Calculated properties

anti-CdCl2-type Cs2O in R-3m, (11-20) surface, 12.4 Å film
functional: SevenNet-l3i5 (machine-learned potential)
surface energy: 0.22 J/m²

trigonal zirconium molybdenum aluminum nitride Zr3MoAl2N2 (11-20) in P3m1, 6.4 Å film
functional: DFT-LDA
remark: doubtful: it includes the strain energy of another functional's geometry
surface energy: 2.08 J/m²

rhombohedral intermetallic Pd2Ni3 (10-11) in R-3m, 4.5 Å film
functional: r2SCAN+rVV10
remark: doubtful: it includes the strain energy of another functional's geometry
surface energy: 2.29 J/m²

tetragonal intermetallic MgNi2Ga (110) in P4/mmm, 6.2 Å film
functional: HISS+SOC
remark: doubtful: it includes the strain energy of another functional's geometry
surface energy: 1.38 J/m²

monoclinic Al5P4Sb (010) in Cm, 7.9 Å film
functional: PET-OMat-S (machine-learned potential)
surface energy: 0.74 J/m²

tetragonal intermetallic Ba5Ag (110) in P4/mmm, 11.7 Å film
functional: BEEF-vdW
remark: doubtful: it includes the strain energy of another functional's geometry
surface energy: 0.33 J/m²

orthorhombic cobalt nickel boride CoNiB (010) in Fdd2, 6.9 Å film
functional: DFT (r2SCAN)
remark: doubtful: it includes the strain energy of another functional's geometry
surface energy: 2.53 J/m²

tetragonal intermetallic Au3Ag5 (100) in I-4m2, 10.2 Å film
functional: EAM (force field)
surface energy: 1.02 J/m²

orthorhombic tantalum tungsten oxide TaWO4 (100) in Pmn2_1, 5.5 Å film
functional: DFT-LDA
remark: doubtful: it includes the strain energy of another functional's geometry
surface energy: 1.66 J/m²

tetragonal intermetallic ScRhPtIn (100) in I-4m2, 6.4 Å film
functional: optB88-vdW
remark: doubtful: it includes the strain energy of another functional's geometry
surface energy: 1.56 J/m²

monoclinic lanthanum aluminum germanide La3Al4Ge2 (010) in C2/m, 6.5 Å film
functional: HISS+SOC
remark: doubtful: it includes the strain energy of another functional's geometry
surface energy: 1.24 J/m²

tetragonal intermetallic CoNi5Cu4 (110) in P4/mmm, 3.5 Å film
functional: EAM (force field)
surface energy: 1.78 J/m²